First-principles data

BLYP gives the (10-11) surface of Cs2Sb2Al2O7 in P-3m1 (8.7 Å film) an E_vac − E_VBM of 4.1 eV.